## unsupported (010) nanosheet comprising 6 cationic layers of orthorhombic Pca21-HfO2, bare slab, in-plane cell relaxed, areas taken before relaxation, polar axis [001]
r²SCAN+rVV10 results
remark: not checked against measurements
γ_surf (mean of both faces): 2.3 J/m^2
ΔE vs. bulk monoclinic (P21/c): 678.4 meV per cation
energy of the parent bulk crystal relative to the bulk monoclinic (P21/c) phase: 44.8 meV per cation
size of the vacuum-level shift from one face to the other: 0.00 eV

## substrate-free ZrO2 film 8 cation layers thick, cut parallel to the (-101) plane of the monoclinic P21/c crystal, H2O coverage of 4 per 35 Å² on each side
PBEsol on r²SCAN+rVV10 geometries results
remark: the same calculation in r2SCAN+rVV10 missed its lab check
γ_surf (mean of both faces, relative to the crystal and free H2O at 0 K): -0.7 J/m^2
ΔE_ads per H2O vs. the bare slab (exothermic if negative): -1.101 eV